First-principles data

Formula  Case  Method  Remark  Result
Al–Cl pair (neutral atoms, isolated)  lowest state found, V(r)/(Z_1Z_2e²/4πε_0r)  scalar-relativistic r2SCAN  not checked against measurements  screening function at an interatomic distance of 0.4 Å 0.136; screening function at an interatomic distance of 0.45 Å 0.113; screening function at an interatomic distance of 0.5 Å 0.0924; screening function at an interatomic distance of 0.6 Å 0.0635; screening function at an interatomic distance of 0.7 Å 0.0455; screening function at an interatomic distance of 0.8 Å 0.0338
Ga–W pair (neutral atoms, isolated)  lowest state found, V(r)/(Z_1Z_2e²/4πε_0r)  scalar-relativistic r2SCAN  not checked against measurements; lacks spin-orbit coupling, which matters here  screening function at an interatomic distance of 1 Å 0.00515; screening function at an interatomic distance of 1.1 Å 0.00357; screening function at an interatomic distance of 1.2 Å 0.00247; screening function at an interatomic distance of 1.3 Å 0.00171; screening function at an interatomic distance of 1.4 Å 0.00118; screening function at an interatomic distance of 1.5 Å 0.000806
Nb–Bi pair (neutral atoms, isolated)  lowest state found, V(r)/(Z_1Z_2e²/4πε_0r)  scalar-relativistic r2SCAN  not checked against measurements  screening function at an interatomic distance of 0.9 Å 0.00865; screening function at an interatomic distance of 1 Å 0.00614
O–Ne pair (neutral atoms, isolated)  lowest state found, V(r)/(Z_1Z_2e²/4πε_0r)  scalar-relativistic r2SCAN  not checked against measurements  screening function at an interatomic distance of 0.7 Å 0.0398; screening function at an interatomic distance of 0.8 Å 0.0262; screening function at an interatomic distance of 0.9 Å 0.0176; screening function at an interatomic distance of 1 Å 0.0122; screening function at an interatomic distance of 1.1 Å 0.00882; screening function at an interatomic distance of 1.2 Å 0.00667
Pd–Ta pair (neutral atoms, isolated)  lowest state found, V(r)/(Z_1Z_2e²/4πε_0r)  scalar-relativistic r2SCAN  not checked against measurements  screening function at an interatomic distance of 0.4 Å 0.0626; screening function at an interatomic distance of 0.45 Å 0.0488; screening function at an interatomic distance of 0.5 Å 0.0381; screening function at an interatomic distance of 0.6 Å 0.0245; screening function at an interatomic distance of 0.7 Å 0.0162; screening function at an interatomic distance of 0.8 Å 0.0108
an isolated pair of neutral N and Ga atoms  lowest electronic state found, the interaction energy over the bare nuclei's repulsion  scalar-relativistic r2SCAN  not checked against measurements  screening function at an interatomic distance of 0.125 Å 0.414; screening function at an interatomic distance of 0.15 Å 0.358; screening function at an interatomic distance of 0.2 Å 0.270; screening function at an interatomic distance of 0.25 Å 0.211; screening function at an interatomic distance of 0.3 Å 0.171; screening function at an interatomic distance of 0.35 Å 0.139
an isolated pair of neutral Na and As atoms  lowest electronic state found, the interaction energy over the bare nuclei's repulsion  scalar-relativistic r2SCAN  not checked against measurements  screening function at an interatomic distance of 0.5 Å 0.0702; screening function at an interatomic distance of 0.6 Å 0.0497; screening function at an interatomic distance of 0.7 Å 0.0346; screening function at an interatomic distance of 0.8 Å 0.0235; screening function at an interatomic distance of 0.9 Å 0.0160; screening function at an interatomic distance of 1 Å 0.0112
an isolated pair of neutral Cd and Sb atoms  lowest electronic state found, the interaction energy over the bare nuclei's repulsion  scalar-relativistic r2SCAN  not checked against measurements  screening function at an interatomic distance of 0.35 Å 0.0909; screening function at an interatomic distance of 0.4 Å 0.0721; screening function at an interatomic distance of 0.45 Å 0.0589; screening function at an interatomic distance of 0.5 Å 0.0488; screening function at an interatomic distance of 0.6 Å 0.0333; screening function at an interatomic distance of 0.7 Å 0.0225
an isolated pair of neutral Zn and Sb atoms  lowest electronic state found, the interaction energy over the bare nuclei's repulsion  scalar-relativistic r2SCAN  not checked against measurements  screening function at an interatomic distance of 2.2 Å 3.72e-05; screening function at an interatomic distance of 2.4 Å -1.41e-05; screening function at an interatomic distance of 2.6 Å -4.29e-05
Sc–Sr pair (neutral atoms, isolated)  lowest state found, V(r)/(Z_1Z_2e²/4πε_0r)  scalar-relativistic r2SCAN  not checked against measurements  screening function at an interatomic distance of 2 Å 0.000520; screening function at an interatomic distance of 2.2 Å 0.000273; screening function at an interatomic distance of 2.4 Å 0.000132; screening function at an interatomic distance of 2.6 Å 2.3e-05; screening function at an interatomic distance of 2.8 Å -7.56e-05; screening function at an interatomic distance of 3 Å -0.000133
O–Cl pair (neutral atoms, isolated)  lowest state found, V(r)/(Z_1Z_2e²/4πε_0r)  scalar-relativistic r2SCAN  not checked against measurements  screening function at an interatomic distance of 0.8 Å 0.0279; screening function at an interatomic distance of 0.9 Å 0.0163; screening function at an interatomic distance of 1 Å 0.00885; screening function at an interatomic distance of 1.1 Å 0.00408; screening function at an interatomic distance of 1.2 Å 0.00110; screening function at an interatomic distance of 1.3 Å -0.000701
P–Xe pair (neutral atoms, isolated)  lowest state found, V(r)/(Z_1Z_2e²/4πε_0r)  scalar-relativistic r2SCAN  not checked against measurements  screening function at an interatomic distance of 1.2 Å 0.00793; screening function at an interatomic distance of 1.3 Å 0.00598; screening function at an interatomic distance of 1.4 Å 0.00443; screening function at an interatomic distance of 1.5 Å 0.00325; screening function at an interatomic distance of 1.6 Å 0.00236; screening function at an interatomic distance of 1.8 Å 0.00123
Mg–Ta pair (neutral atoms, isolated)  lowest state found, V(r)/(Z_1Z_2e²/4πε_0r)  scalar-relativistic r2SCAN  not checked against measurements; lacks spin-orbit coupling, which matters here  screening function at an interatomic distance of 2.6 Å -0.000121
Sc–Mn pair (neutral atoms, isolated)  lowest state found, V(r)/(Z_1Z_2e²/4πε_0r)  scalar-relativistic r2SCAN  not checked against measurements  screening function at an interatomic distance of 1.8 Å -0.000126; screening function at an interatomic distance of 2 Å -0.000213
Ne–Ta pair (neutral atoms, isolated)  lowest state found, V(r)/(Z_1Z_2e²/4πε_0r)  scalar-relativistic r2SCAN  not checked against measurements; lacks spin-orbit coupling, which matters here  screening function at an interatomic distance of 1.4 Å 0.00177; screening function at an interatomic distance of 1.5 Å 0.00122; screening function at an interatomic distance of 1.6 Å 0.000843; screening function at an interatomic distance of 1.8 Å 0.000390; screening function at an interatomic distance of 2 Å 0.000190; screening function at an interatomic distance of 2.2 Å 0.000103
Ca–Sr pair (neutral atoms, isolated)  lowest state found, V(r)/(Z_1Z_2e²/4πε_0r)  scalar-relativistic r2SCAN  not checked against measurements  screening function at an interatomic distance of 0.6 Å 0.0435; screening function at an interatomic distance of 0.7 Å 0.0319; screening function at an interatomic distance of 0.8 Å 0.0236; screening function at an interatomic distance of 0.9 Å 0.0174; screening function at an interatomic distance of 1 Å 0.0129; screening function at an interatomic distance of 1.1 Å 0.00971